Task: estimate the r2SCAN result for L12 Pd3Fe.
Answer: degree of spin polarization of the current 66 %, minimum plasma energy ħω_p over all directions 5.62 eV, intraband plasma frequency maximised over crystal directions 5.62 eV, electron mean free path–resistivity product λρ_0 12.6 10⁻¹⁶ Ω m², ρ_0λ along the optimal transport axis 12.6 10⁻¹⁶ Ω m² and resistivity × electron MFP, worst axis 12.6 10⁻¹⁶ Ω m²

Task: estimate the r²SCAN+rVV10 result for SnRh2Fe3 [P-3m1].
Answer: degree of spin polarization of the current 90 %, rms Fermi velocity 7.20 10⁵ m/s, minimum plasma energy ħω_p over all directions 3.86 eV, electron mean free path–resistivity product λρ_0 16.7 10⁻¹⁶ Ω m², ρ_0λ along the optimal transport axis 14.7 10⁻¹⁶ Ω m² and resistivity × electron MFP, worst axis 23.2 10⁻¹⁶ Ω m²

Task: estimate the r2SCAN result for MoMn2B4 [Immm].
Answer: degree of spin polarization of the current -18 %, minimum plasma energy ħω_p over all directions 4.17 eV, intraband plasma frequency maximised over crystal directions 4.76 eV, electron mean free path–resistivity product λρ_0 11.6 10⁻¹⁶ Ω m², ρ_0λ along the optimal transport axis 10.2 10⁻¹⁶ Ω m² and resistivity × electron MFP, worst axis 14.1 10⁻¹⁶ Ω m²

Task: estimate the r2SCAN result for TiFeGe [F-43m].
Answer: degree of spin polarization of the current 0.0 %, minimum plasma energy ħω_p over all directions 2.16 eV, intraband plasma frequency maximised over crystal directions 2.16 eV, electron mean free path–resistivity product λρ_0 26.0 10⁻¹⁶ Ω m², ρ_0λ along the optimal transport axis 26.0 10⁻¹⁶ Ω m² and resistivity × electron MFP, worst axis 26.0 10⁻¹⁶ Ω m²

Q: What does r2SCAN give for VMnGe [Pnma]?
A: The degree of spin polarization of the current is -66 %, the minimum plasma energy ħω_p over all directions is 1.49 eV, the intraband plasma frequency maximised over crystal directions is 1.69 eV, the electron mean free path–resistivity product λρ_0 is 42.6 10⁻¹⁶ Ω m², the ρ_0λ along the optimal transport axis is 39.6 10⁻¹⁶ Ω m² and the resistivity × electron MFP, worst axis is 49.5 10⁻¹⁶ Ω m².

Task: estimate the r2SCAN result for Fe3Si [Fm-3m].
Answer: degree of spin polarization of the current 53 %, minimum plasma energy ħω_p over all directions 6.29 eV, intraband plasma frequency maximised over crystal directions 6.29 eV, electron mean free path–resistivity product λρ_0 7.0 10⁻¹⁶ Ω m², ρ_0λ along the optimal transport axis 7.0 10⁻¹⁶ Ω m² and resistivity × electron MFP, worst axis 7.0 10⁻¹⁶ Ω m²

Task: estimate the r2SCAN result for GaMn3H [P4mm].
Answer: degree of spin polarization of the current 0.0 %, minimum plasma energy ħω_p over all directions 1.78 eV, intraband plasma frequency maximised over crystal directions 2.44 eV, electron mean free path–resistivity product λρ_0 24.4 10⁻¹⁶ Ω m², ρ_0λ along the optimal transport axis 21.4 10⁻¹⁶ Ω m² and resistivity × electron MFP, worst axis 33.7 10⁻¹⁶ Ω m²

Q: What does r2SCAN give for RbMnTe2 [I-4m2]?
A: The degree of spin polarization of the current is 100 %, the minimum plasma energy ħω_p over all directions is 1.51 eV, the intraband plasma frequency maximised over crystal directions is 2.45 eV, the electron mean free path–resistivity product λρ_0 is 44.6 10⁻¹⁶ Ω m², the ρ_0λ along the optimal transport axis is 35.7 10⁻¹⁶ Ω m² and the resistivity × electron MFP, worst axis is 88.9 10⁻¹⁶ Ω m².

Task: estimate the r2SCAN result for LaCo3Ni2 [P6/mmm].
Answer: degree of spin polarization of the current 20 %, minimum plasma energy ħω_p over all directions 4.29 eV, intraband plasma frequency maximised over crystal directions 4.29 eV, electron mean free path–resistivity product λρ_0 10.6 10⁻¹⁶ Ω m², ρ_0λ along the optimal transport axis 10.3 10⁻¹⁶ Ω m² and resistivity × electron MFP, worst axis 11.3 10⁻¹⁶ Ω m²

Task: estimate the r2SCAN result for FeNi3H [Pm-3m].
Answer: degree of spin polarization of the current 69 %, minimum plasma energy ħω_p over all directions 3.90 eV, intraband plasma frequency maximised over crystal directions 3.90 eV, electron mean free path–resistivity product λρ_0 19.6 10⁻¹⁶ Ω m², ρ_0λ along the optimal transport axis 19.6 10⁻¹⁶ Ω m² and resistivity × electron MFP, worst axis 19.6 10⁻¹⁶ Ω m²

Q: What does r2SCAN give for ε-Fe2N [P-31m]?
A: The degree of spin polarization of the current is -23 %, the minimum plasma energy ħω_p over all directions is 2.52 eV, the intraband plasma frequency maximised over crystal directions is 2.99 eV, the electron mean free path–resistivity product λρ_0 is 18.0 10⁻¹⁶ Ω m², the ρ_0λ along the optimal transport axis is 15.2 10⁻¹⁶ Ω m² and the resistivity × electron MFP, worst axis is 19.9 10⁻¹⁶ Ω m².